DFT results

formula, space group, measured, theory, E_form [eV atom⁻¹]
LiCoGa5, "P4/mmm, tetragonal", -, r²SCAN, -0.20
Sr2SiO4, "Pnma, orthorhombic", formation enthalpy = -2270.5 kJ/mol (298 K), r²SCAN, -3.24
Zr4C3Bi, "P6_3/mmc, hexagonal", -, r²SCAN, -0.89
Ni2NbBO6, "Pnma, orthorhombic", -, HSE, -2.23
Mn7GaN2, P4/mmm, -, r²SCAN, -0.36
CaCu2S2, "P-3m1, trigonal", -, HSE, -1.12
Li2Cd2O3, "R-3m, rhombohedral", -, r²SCAN, -1.57
Ag4Ga3Ru(SO4)8, C2/m, -, r2SCANh, -1.40